Compound  Symmetry  Theory  Calculated band gap [eV]
AuYO₂  No. 166  HSE06 hybrid DFT  3.6
CuNaCsAs  No. 11  HSE06 hybrid DFT  1.3
Cr₄BeCuS₈  No. 216  r2SCAN meta-GGA  0.0
Li₆Zn₃B₄O₁₂  No. 2  HSE06 hybrid DFT  5.6